{"formula": "neutral He atom interacting with a neutral Br atom in vacuum", "case": "lowest electronic state found, head-on collision, by centre-of-mass energy", "xc": "scalar-relativistic CCSD(T)", "remark": "not checked against measurements", "distance of closest approach (at 1000 eV) [Å]": 0.237, "distance of closest approach (at 3000 eV) [Å]": 0.1356}
{"formula": "rocksalt TiN", "sg": "Fm-3m, cubic", "case": "Cu_Ti center", "xc": "RPBE", "remark": "not checked against measurements", "isotropic principal value of the elastic dipole (positive if it expands the crystal) [eV]": 1.3}
{"formula": "reaction Co(Me-amd)2* + H* → Co(Me-amd)* + HMe-amd* on Si-terminated CoSi2(111)", "case": "HMe-amd: N,N'-dimethylacetamidine, Me-amd: N,N'-dimethylacetamidinate", "xc": "rev-vdW-DF2", "remark": "this method puts whole depositions too far uphill", "reaction energy (each species adsorbed separately) [eV]": -0.71}
{"formula": "Ir(acac)(CO)2/NH3 thermal ALD process for Ir on Ir(111)", "case": "doses: 10 Pa for 2 s then 100 Pa for 10 s, with 5 s purges, acac: acetylacetonate", "xc": "a mean-field microkinetic model on optB88-vdW//rev-vdW-DF2 (worse than guessing on published processes)", "remark": "this model missed its lab check; the model has no sink for the precursor's carbon, so any that stays limits growth; self-limited growth, with solid C favoured", "net Ir growth per cycle (300 °C) [atoms/nm²]": 1.4}
{"formula": "Ru–PF2 bond cleavage in adsorbed Ru(PF2), giving Ru* + PF2*, on Ru(0001)", "xc": "RPBE//rev-vdW-DF2", "remark": "this method puts whole depositions too far uphill", "reaction energy (each species adsorbed separately) [eV]": -0.09}
{"formula": "a bilayer of α-In2Se3 (fourfold side up) on α-In2Se3 (fourfold side down) in AbBcA BaCcB stacking", "case": "sites lettered from the bottom, anions in capitals, doped by two symmetric gates, carriers at 300 K, atoms held fixed", "xc": "r2SCAN+rVV10", "remark": "not checked against measurements", "share of the carriers on layer 1 from the bottom with 3×10¹³ holes per cm²": 0.52, "share of the carriers on layer 2 from the bottom with 3×10¹³ holes per cm²": 0.48, "share of the carriers on layer 1 from the bottom with 1×10¹³ holes per cm²": 0.53, "share of the carriers on layer 2 from the bottom with 1×10¹³ holes per cm²": 0.47, "share of the carriers on layer 1 from the bottom with 0.3×10¹³ holes per cm²": 0.54, "share of the carriers on layer 2 from the bottom with 0.3×10¹³ holes per cm²": 0.46}
{"formula": "rutile TiO2", "case": "(111) film strained 50% of the way to the lattice of RuO2, space group C2/m", "xc": "HSE06 on r2SCAN+rVV10 geometries", "remark": "not checked against measurements; its symmetry isn't settled", "computed band gap [eV]": 3.43}
{"formula": "SiFI on the silicon-terminated (021) surface of C49-phase TiSi2 (lattice parameters a < c < b)", "xc": "r2SCAN+rVV10//rev-vdW-DF2", "remark": "the same calculation in rev-vdW-DF2 missed its lab check", "formation energy (against HF(g), SiH4(g), HI(g) and H2(g)) [eV]": -2.88}
{"formula": "amorphous InGaZnO4", "case": "In atom (bonded to 5 O; 3.79 Å from the defect) at an O vacancy holding two H (charge 0; as one H on metal and a hydroxyl; the missing O was bonded to 3 In; nearest metals In at 2.0 Å, In at 2.1 Å, In at 2.3 Å, Zn at 3.0 Å and Zn at 3.2 Å)", "xc": "r²SCAN", "remark": "such values missed their lab check, which had only other elements; a learned potential made the glass; it may ionize in a larger cell; includes a lasting rearrangement of the glass", "quadrupole coupling C_Q of ¹¹⁵In [MHz]": 380, "field-gradient asymmetry η": 0.50}
{"formula": "short-circuited capacitor of tetragonal P4mm BaTiO3(001) with Rh-terminated RhAl(001) electrodes", "case": "17 cation planes thick, ending in TiO2, CsCl-type RhAl strained to fit the film, abrupt single-domain model, planes counted from the interface that the polarization points away from", "xc": "r2SCAN+rVV10", "remark": "not checked against measurements; the electrode is strained by up to 5.7%", "density of states at the Fermi level in cation plane 1 [per eV per cation]": 0.14, "density of states at the Fermi level in cation plane 2 [per eV per cation]": 0.0057, "density of states at the Fermi level in cation plane 3 [per eV per cation]": 0.012, "density of states at the Fermi level in cation plane 4 [per eV per cation]": 0.00018, "density of states at the Fermi level in cation plane 5 [per eV per cation]": 0.0022, "density of states at the Fermi level in cation plane 6 [per eV per cation]": 5.1e-05}
{"formula": "H-passivated Si(100)-2×1 with each dimer atom bonded to one H", "case": "reaction Mo(PhEt)2 → Mo(PhEt)* + PhEt (with further changes of bonds; Mo(PhEt)2 = bis(ethylbenzene)molybdenum), 1.18 nm² cell, gas at 10 Pa", "xc": "transition-state theory on rev-vdW-DF2//r2SCAN+rVV10", "remark": "this method missed its lab check on sticking probabilities; a lower path may exist; a structure isn't fully relaxed; from a constrained structure, not a true saddle; with estimated vibrations", "log10 of the reaction probability per collision (250 °C)": -18.6}
{"formula": "pristine Mo(110)", "case": "C atom (bonded to 3 H and C) of intact adsorbed acetic acid, coverage 0.89 per nm²", "xc": "r2SCAN ΔSCF on r2SCAN+rVV10 geometries", "remark": "not checked against measurements", "core-level C 1s binding-energy shift (relative to C bonded to 3 H and C in gaseous AcOH, after adding the adsorbate-free surface's work function) [eV]": -1.84, "initial-state part of the C 1s shift (relative to C bonded to 3 H and C in gaseous AcOH, after adding the adsorbate-free surface's work function) [eV]": 0.47, "final-state (screening) part of the C 1s shift (relative to C bonded to 3 H and C in gaseous AcOH, after adding the adsorbate-free surface's work function) [eV]": -2.31}